Within r²SCAN-L, In2AlGaN3As (#6) (remark: doubtful: it includes the strain energy of another functional's geometry) is found to have an energy of mixing from In2Al2N3As and In2Ga2N3As in the Pm structure of -4.496 meV/atom.